Computed values

Task: estimate the BEEF-vdW result for the (100) surface of Ga2Al3Sb5 (I-4m2) (8.7 Å film).
Answer: valence band maximum below the vacuum level 5.0 eV

Task: estimate the PBEsol result for a (110) film of Ca3SnSe4 (around 12 Å thick, {100} surface in the parent cubic setting, substitutional Zn on the outermost Ca sites).
Answer: valence band maximum below the vacuum level 5.2 eV

Task: estimate the r2SCAN+SOC result for the (11-20) surface of SrAs (No. 187) (9.6 Å thick film).
Answer: valence band maximum below the vacuum level 2.4 eV

Task: estimate the r2SCAN result for the (110) surface of La3AuS6 (No. 2) (14.2 Å thick film) (remark: doubtful: the cells may differ in a second way, such as a distortion that only some of them made, so their differences needn't come from the stated change).
Answer: valence band maximum below the vacuum level 5.7 eV

Q: What does LDA give for a sheet of ZrS3?
A: The valence band maximum below the vacuum level is 6.1 eV.

Task: estimate the r2SCAN result for the (11-20) surface of GeHfO3 (No. 160) (8.6 Å thick film).
Answer: valence band maximum below the vacuum level 6.1 eV

Task: estimate the WC result for a (10-10) film of Cs2CaCdI6 (thickness ≈ 7 Å, Br substituted for the outermost I).
Answer: valence band maximum below the vacuum level 5.4 eV

Q: What does PBEsol give for the (010) surface of RhAsS (No. 29) (5.8 Å thick film)?
A: The valence band maximum below the vacuum level is 4.9 eV.

Task: estimate the PBEsol result for the (11-20) surface of Y2LuScO6 (No. 187) (7.2 Å thick film).
Answer: valence band maximum below the vacuum level 4.7 eV

Task: estimate the r2SCAN+D3(BJ)-ATM result for the (100) surface of Rb2AgBiCl6 (No. 87) (3.7 Å thick film).
Answer: valence band maximum below the vacuum level 5.5 eV

Task: estimate the HSE12s result for the (100) surface of orthorhombic GdAlO3 (10.6 Å thick film).
Answer: valence band maximum below the vacuum level 7.4 eV

Task: estimate the LDA result for the (110) surface of In2PBi (No. 122) (8.9 Å thick film).
Answer: valence band maximum below the vacuum level 4.8 eV